formula, symmetry, system, functional, result
Y2Re4SiGeC2, Amm2, at 6 GPa, r2SCAN, distance from C to its farthest first-shell neighbor 1.932 Å; relative volume variation -2.588 %
ordered Ta₀.₆Nb₀.₄C, No. 12, +1.2% biaxial strain in the (001) plane, PBE, distance from C to its farthest first-shell neighbor 2.284 Å; out-of-plane strain normal to (001) -0.624 %
ordered Ge₀.₅Si₄.₅C, No. 6, -1% uniaxial strain along [100], PBEsol, distance from C to its farthest first-shell neighbor 2.052 Å; mean transverse strain ε_trans 0.287 %
Ti₂MoWCN, No. 44, +0.5% biaxial strain in the (001) plane, PBE, distance from C to its farthest first-shell neighbor 2.150 Å; out-of-plane strain normal to (001) -0.481 %
ordered Sn₀.₅Si₄.₅C, No. 8, -2% uniaxial strain along [010], PBEsol, distance from C to its farthest first-shell neighbor 2.180 Å; mean transverse strain ε_trans 0.457 %
Sn₂Si₃CGe₄, No. 44, +1% biaxial strain in the (001) plane, r2SCAN, distance from C to its farthest first-shell neighbor 2.319 Å; out-of-plane strain normal to (001) -0.794 %
Ta₂NbCN₂, No. 44, -, PBE, distance from C to its farthest first-shell neighbor 2.196 Å
Al8C3Si3, Cm, +2% biaxial strain in the (001) plane, PBE, distance from C to its farthest first-shell neighbor 2.178 Å; out-of-plane strain normal to (001) -1.179 %
Nb₂CN, No. 74, -1% uniaxial strain along [100], PBE, distance from C to its farthest first-shell neighbor 2.235 Å; mean transverse strain ε_trans 0.245 %
Ti₃CN₂, No. 12, -3% biaxial strain in the (001) plane, PBEsol, distance from C to its farthest first-shell neighbor 2.099 Å; out-of-plane strain normal to (001) 1.888 %
GeSiCSn, No. 8, -0.75% biaxial strain in the (001) plane, r2SCAN, distance from C to its farthest first-shell neighbor 1.854 Å; out-of-plane strain normal to (001) 0.428 %
VTa2NbC4, Pmm2, -2.25% uniaxial strain along [100], r2SCAN, distance from C to its farthest first-shell neighbor 2.235 Å; mean transverse strain ε_trans 0.549 %
NbW₃C₂N₂, No. 25, -2% biaxial strain in the (001) plane, r2SCAN, distance from C to its farthest first-shell neighbor 2.213 Å; out-of-plane strain normal to (001) 1.141 %
SnSi₂CGe₂, No. 44, +1.6% uniaxial strain along [010], LDA, distance from C to its farthest first-shell neighbor 1.882 Å; mean transverse strain ε_trans -0.371 %
Zr2CSi, Pmmn, at 1.5 GPa, r2SCAN, distance from C to its farthest first-shell neighbor 2.578 Å; relative volume variation -0.983 %
Ti₈CN₃, No. 21, +3% biaxial strain in the (001) plane, PBEsol, distance from C to its farthest first-shell neighbor 2.091 Å; out-of-plane strain normal to (001) -2.224 %